Simulation summary

α-cristobalite SiO2(101) with 4.9 single silanols per nm², band of the bend of OH bonded to Si (mixed with the Si-O stretch of OH bonded to Si; the higher in wavenumber of 2 such; one mode per cell) at the reacting site before the step O-HfCl3* + HCOOH → O-HfCl2(O2CH)* + HCl (earlier: HfCl4 binds at O-H and loses Cl as HCl), 1.6 nm² cell by rev-vdW-DF2 (remark: such values missed their lab check in r2SCAN+rVV10) -> ω<sub>harm</sub> 895 cm⁻¹
bixbyite indium oxide (#206), Al<sub>In</sub> defect, charge 0, S6 symmetry, local vibrational mode: the only one, in a phonon gap by PBEsol at r²SCAN's lattice (remark: its lab check passed, but had no case like this) -> harmonic vibrational wavenumber 275 cm⁻¹
bare Mo(110), band of the Mo-C stretch of CH3 bonded to Mo and Si (mixed with the skeletal bend at Si bonded to three C and three Mo; one mode per cell) at the reacting site after the step SiHMe3 → SiMe3* + H*, 1.1 nm² cell by r²SCAN+rVV10 (remark: such values missed their lab check in r2SCAN+rVV10; the product may have lower forms) -> ω<sub>harm</sub> 336 cm⁻¹, ν̃_harm with H replaced by ²H 294 cm⁻¹
aluminum nitride, N<sub>i</sub>–Si<sub>Al</sub> pair, charge 0, Cs symmetry, local vibrational mode: the highest of 2, an asymmetric N-N-Si stretch by RPBE at r²SCAN's lattice -> harmonic vibrational wavenumber 1189 cm⁻¹